Calculated properties

compound  symmetry  case  theory  remark  result
amorphous indium-zinc oxide (1:3 In:Zn)  -  O atom (neighbours Zn at 1.96 Å (which has 4 O), Zn at 2.02 Å (4 O), Zn at 2.03 Å (4 O), In at 2.13 Å (5 O)), defect-free, quenched sample 1, 1 eV broadening, energy scale calibrated to ZnO's measured peak  r2SCAN with a full core hole  such values missed their lab check; a learned potential made the glass  X-ray absorption onset E$_{onset}$ at the O K edge (0.25 Mb criterion) 531.62 eV; intensity-weighted mean energy of the O K-edge absorption (528–548 eV) 538.73 eV; oxygen K-edge absorption peak energy (1st of 3 peaks) 533.4 eV; energy of the 2nd of 3 peaks in the O K-edge XANES 535.9 eV; E$_{peak}$ (O K-edge absorption, peak 3 of 3) 545.9 eV
non-polar orthorhombic (Pbcn) HfO2 with Mg on 3.12% of the cation sites and compensating vacancies on 1.56% of the O sites  -  clamped to the polar phase's (001) plane at -3% biaxial strain, in its own lowest orientation, one quasi-random Hf31MgO63 cell  HSE06 on r2SCAN+rVV10 geometries  not checked against measurements  calculated bandgap (counting any defect levels) 5.47 eV
aqueous cleavage of the Ga-N bond of [Ga(OH)3-NH2]⁻ (a cluster model of GaN in an alkali) by F⁻  -  3 further explicit waters, etchant at 1 mol/L, a path on which the metal first binds the new group  ωB97M-V/SMD//B3LYP-D4  this method missed its lab check; continuum solvation is poor at so high a charge; the metal has fewer neighbors than in many solids, so may react far more easily than its film; the metal may hold too few waters; ωB97M-V's barriers on metals are below measured ones  gas-phase electronic energy term in the Gibbs free energy barrier ΔG‡ at 25 °C 230.6 kJ/mol; solvation part of ΔG$_{act}$ (continuum model, T = 25 °C) -261.5 kJ/mol; zero-point component ΔE$_{ZPE}$ of the Gibbs activation energy at 25 °C 17.3 kJ/mol; thermal enthalpy contribution to the Gibbs free energy of activation at 25 °C -7.6 kJ/mol; entropy correction (-TΔS) to the Gibbs activation energy at 25 °C 68.7 kJ/mol
α-quartz silicon(IV) oxide  -  F–Ge defect pair (F$_{\mathrm{O}}$–Ge$_{\mathrm{Si}}$), charge 0, spin 1/2, about C1 symmetry, nucleus: Si with 4 O at 1.60 to 1.61 Å, 3.17 Å from the atom with the most spin  PBEsol on HSE06 geometries  -  local spin population from Voronoi analysis 0.007 electrons
reaction Cu(P(CH3)3)(acac)(g) + 3/2 [AlI3]2(g) + 7/2 H2(g) → CuAl2(s) + Al(acac)I2(g) + P(CH3)3(g) + 7 HI(g)  -  acac: acetylacetonate  ωB97M-V with measured sublimation enthalpies and rev-vdW-DF2's formation energy of the solid  this method missed its lab check  ΔH$_{rxn}$(298 K) 5.07 eV
F_i in a-In-Ga-Zn-O (In:Ga:Zn = 5:1:6)  -  at a site where it rests at charge -1 as a fluoride ion, with F bonded to Zn at 2.06 Å, Zn at 2.10 Å, Fermi level at the conduction band minimum, against ½F2  DD-PBE0  a learned potential made the glass; not checked against measurements; one site in one model  formation energy at charge -1 -3.14 eV
bulk SiGe (F-43m) in which P substitutes for 6.25% of the Ge (N_P = 1.5×10²¹ cm⁻³)  -  ordered alloy, periodic array of neutral dopants, at the undoped r2SCAN lattice, no spin-orbit coupling  HSE06 on r2SCAN geometries  not checked against measurements  L-valley offset from the conduction band edge in the undoped material 0.426 eV; L-valley energy shift with respect to the CB edge due to doping -0.005 eV
polar orthorhombic (Pca21) ZrO2 with Gd on 6.25% of the cation sites and compensating vacancies on 1.56% of the O sites  -  (001) film at +3% biaxial strain, one quasi-random Zr30Gd2O63 cell  DFT (PBEsol)  not checked against measurements; 4f levels left out  calculated bandgap (counting any defect levels) 3.45 eV
clean cubic TaN(100) in a distorted geometry  -  surface Ta atom (bonded to H and 5 N; 0.5 Å below the adsorbate-free surface's top heavy atom) beside reacted H2S (split into SH (on Ta) and H (on Ta)), coverage 0.65 per nm²  r2SCAN+rVV10  the thin slab distorts; the surface is metastable, as it has a lower form; other products may be lower  Ta–H bond length 1.78 Å; shortest Ta–N bond 2.10 Å; d$_{max}$(Ta–N) 2.36 Å
beta-Si$_3$N$_4$ (0001) (clean surface)  -  Cl atom (bonded to Si, and to Si of the surface; Cl-Si 2.28 Å, Cl-surface Si 2.28 Å) of intact adsorbed SiCl4, coverage 0.67 per nm²  r2SCAN+rVV10  the surface is metastable, as it has a lower form; at best metastable, as a reacted form is lower  z − z(top heavy atom of the adsorbate-free surface) 1.5 Å
the reaction cyclo[CH(SiH3)CHCHCHCH]* → (Cp)* + SiH3* on Si/Ti-terminated C54-TiSi2(131) (axes a < b < c)  -  -  harmonic transition-state theory on optB88-vdW//rev-vdW-DF2  the same calculation in rev-vdW-DF2 missed its lab check on barriers  log₁₀ of the forward rate constant k$_f$ (s⁻¹) at 200 °C 7.1; log₁₀ of the forward rate constant k$_f$ (s⁻¹) at 300 °C 8.2; log₁₀ of the forward rate constant k$_f$ (s⁻¹) at 400 °C 9.0; log10 k$_b$ (s⁻¹ per site, unit coverages) at 300 °C -3.5; log10 of the probability of reaction per surface impingement from the gas at 300 °C 0.0
wurtzite gallium mononitride  P6$_3$mc, hexagonal  Ge-on-Ga substitution (Ge$_{\mathrm{Ga}}$), charge +1, no free-carrier scattering, 1e20 defects/cm³, averaged over directions  HSE06 (partly with r2SCAN force constants) + T-matrix and Boltzmann transport  the same calculation in r2SCAN missed its lab check on dopants that give free carriers; the defect's scattering is probably a little low  lattice thermal conductivity κ$_L$ at 300 K including only the force-constant perturbation of the defect 209 W/m-K